Calculated properties

one additional O atom incorporated in an amorphous Ta₃₉Al₁₄N₄₇ matrix, mean across supercells / DFT (r2SCAN) (remark: not checked against measurements; a lower path may have been missed; an unconverged hop may be higher; a learned potential made the glass) / zero-point correction to the activation energy of permeation (from triplet O2 gas): 0.02 eV